Formula & Space group & System & Theory & Result \\
\hline
GaInNAs & R3m & (11-20) surface plane, thickness t = 7.6 Å & r²SCAN & electron affinity 4.49 eV \\
Au & - & (111)-oriented film, with a thickness of about 12 Å & BLYP & work function Φ 5.36 eV \\
VAlO3 (vanadium aluminum oxide) & R-3 & (0001) surface plane, thickness t = 4.5 Å & GGA-PBEsol & work function Φ 3.43 eV \\
ferroelectric orthorhombic ZrO2 & - & (100) surface plane, thickness t = 10.4 Å & WC & ionization potential (IP) 7.35 eV \\